Calculated properties

[RPBE//rev-vdW-DF2] an adlayer of CN on Ru/Si-terminated CsCl-type RuSi(110), 0.97 nm² cell (remark: not checked against measurements; the surface itself rearranges; at best metastable in rev-vdW-DF2): mean formation energy per adsorbate (12.3 per nm², against CH4(g), NH3(g) and H2(g)) = 3.92 eV